Calculated properties

Task: estimate the r2SCAN meta-GGA result for rhombohedral Hg₂Cd₃S₄Se (space group R3m) (remark: doubtful: the gap is so narrow that the bands may be inverted).
Answer: hole mass (harmonic mean over directions) 0.155 m_e

Q: What does r2SCAN meta-GGA give for tetragonal Na₂ZnSiSe₄ (space group I4̄)?
A: The hole mass (harmonic mean over directions) is 0.587 m_e.

Q: What does r2SCAN meta-GGA give for monoclinic AuZrAsO₅ (space group C2/c) (remark: doubtful)?
A: The hole mass (harmonic mean over directions) is 1.983 m_e.

Q: What does DFT-LDA give for CuC2NH2I (space group P-1) (remark: doubtful)?
A: The hole mass (harmonic mean over directions) is 0.940 m_e.

Task: estimate the rSCAN result for Ga3Al3P5As (space group P3m1).
Answer: hole mass (harmonic mean over directions) 0.354 m_e

Q: What does DFT (PBEsol) give for cubic ZrAuAl (space group F4̄3m)?
A: The hole mass (harmonic mean over directions) is 0.247 m_e, the shear modulus (Hill average) is 57.54 GPa, the Young's modulus (Hill average) is 150.2 GPa, the elastic constant C11 is 191.3 GPa and the elastic constant C12 is 96.91 GPa.

Task: estimate the DFT (PBEsol) result for tetragonal LiAuMoO₄ (space group I4̄) (remark: doubtful: two programs disagree under PBEsol).
Answer: hole mass (harmonic mean over directions) 8.724 m_e

Q: What does r2SCAN meta-GGA give for CdZn2STeSe (space group C2)?
A: The hole mass (harmonic mean over directions) is 0.296 m_e.

Task: estimate the DFT (PBEsol) result for cubic Ca₂NF (space group Fd3̄m) (remark: doubtful).
Answer: hole mass (harmonic mean over directions) 2.914 m_e

Task: estimate the HLE16 result for CsBa2TaO5 (space group Immm) (remark: doubtful).
Answer: hole mass (harmonic mean over directions) 4.316 m_e

Task: estimate the DFT (PBEsol) result for rhombohedral Cd₆MgSe₃Te₄ (space group R3m) (remark: doubtful: the gap is so narrow that the bands may be inverted).
Answer: hole mass (harmonic mean over directions) 0.149 m_e

Q: What does WC give for Ga3Al2PAs4 (space group R3m)?
A: The hole mass (harmonic mean over directions) is 0.164 m_e.

Q: What does DFT (PBEsol) give for tetragonal Mg₂Cd₃ZnS₆ (space group P4̄m2)?
A: The hole mass (harmonic mean over directions) is 0.468 m_e, the shear modulus (Hill average) is 19.59 GPa, the Young's modulus (Hill average) is 53.19 GPa, the elastic constant C11 is 95.71 GPa and the elastic constant C12 is 36.72 GPa.

Q: What does r2SCAN+D4 give for Cs2TeSOF4 (space group Cm) (remark: doubtful)?
A: The hole mass (harmonic mean over directions) is 4.613 m_e.

Task: estimate the MS0 result for monoclinic Sr₂LuSbO₆ (space group C2/m) (remark: doubtful).
Answer: hole mass (harmonic mean over directions) 1.403 m_e

Task: estimate the DFT-LDA result for Pb3ZnS2Te2 (space group R3m) (remark: doubtful).
Answer: hole mass (harmonic mean over directions) 0.650 m_e